Computed values

crystal	space group	functional	result
Rh₄Fe₃Mg	Pmmm, No. 47	r²SCAN	minimum Fe–Rh interatomic distance 2.54 Å; minimum Mg–Rh interatomic distance 2.61 Å
TaAmNaKO₅	P4/nmm, No. 129	r²SCAN	minimum Ta–O interatomic distance 1.84 Å; minimum Na–O interatomic distance 2.27 Å; minimum Am–O interatomic distance 2.47 Å; minimum K–O interatomic distance 2.87 Å
BiTi₅	Cmmm, No. 65	r²SCAN	d_NN(Ti–Ti) 2.82 Å; minimum Ti–Bi interatomic distance 2.90 Å
Sn₄Mn₆LaGe₂	P6/mmm, No. 191	r²SCAN	minimum Mn–Ge interatomic distance 2.63 Å; d_NN(Sn–Sn) 2.81 Å; minimum Mn–Sn interatomic distance 2.91 Å; minimum La–Sn interatomic distance 3.04 Å
Rh₃Lu₅	P6₃/mcm, No. 193	r²SCAN	minimum Lu–Rh interatomic distance 2.82 Å
CrSrC	P4/nmm, No. 129	r²SCAN+rVV10	minimum Cr–C interatomic distance 2.02 Å; minimum Sr–C interatomic distance 3.15 Å
CuBa₂TlO₅ (Tl-1201)	-	r²SCAN	minimum Cu–O interatomic distance 1.89 Å; minimum Tl–O interatomic distance 2.05 Å; minimum Ba–O interatomic distance 2.73 Å
NbBa₂O₃N	Immm, No. 71	r²SCAN	minimum Nb–O interatomic distance 2.04 Å; minimum Nb–N interatomic distance 2.06 Å; minimum Ba–O interatomic distance 2.74 Å
C₃H₉ClN₂O₂	P2₁, No. 4	r²SCAN+rVV10	minimum H–O interatomic distance 0.98 Å; minimum H–N interatomic distance 1.01 Å; minimum C–H interatomic distance 1.09 Å; minimum C–O interatomic distance 1.24 Å; minimum H–Cl interatomic distance 2.11 Å
PbTl₈	I4/mmm, No. 139	r²SCAN	d_NN(Tl–Tl) 3.39 Å; minimum Tl–Pb interatomic distance 3.40 Å
Ba₆N₃H₂Cl	P3̄m1, No. 164	r²SCAN+rVV10	minimum Ba–N interatomic distance 2.75 Å; minimum Ba–H interatomic distance 3.00 Å; minimum Ba–Cl interatomic distance 3.30 Å
Zn₃SiAs₄	Pmn2₁, No. 31	r²SCAN	minimum Si–As interatomic distance 2.35 Å; minimum Zn–As interatomic distance 2.42 Å
Zr₄FeSe₈	C2/m, No. 12	r²SCAN	minimum Fe–Se interatomic distance 2.64 Å; minimum Zr–Se interatomic distance 2.67 Å
Au₃PdSr₃	C2/m, No. 12	r²SCAN	minimum Pd–Au interatomic distance 2.70 Å; d_NN(Au–Au) 2.74 Å; minimum Sr–Pd interatomic distance 3.13 Å; minimum Sr–Au interatomic distance 3.21 Å
Cu₄BaP₁₀	R3m, No. 160	r²SCAN	d_NN(P–P) 2.20 Å; minimum Cu–P interatomic distance 2.21 Å; minimum Ba–Cu interatomic distance 3.05 Å
Cs₂CrUO₁₂I₂	P2₁/c, No. 14	r²SCAN	minimum Cr–O interatomic distance 1.59 Å; minimum I–O interatomic distance 1.79 Å; minimum U–O interatomic distance 1.79 Å; minimum Cs–O interatomic distance 2.95 Å